compound & space group & case & functional & distance from the Nb atom to its nearest neighbour, Se (charge -1) [Å] & displacement of the Nb atom from the lattice site (charge -1) [Å] & distance from the Nb atom to its nearest neighbour, As (charge -2) [Å] & displacement of the Nb atom from the lattice site (charge -2) [Å] \\
\hline
monoclinic As2Se3 (arsenic(III) selenide) & C2/m, monoclinic & Nb-for-As substitution, 4i Wyckoff site, 6 Se neighbours, mean distance 2.68 Å & DFT-HSE06 & 2.44 & 0.24 & 2.57 & 0.64 \\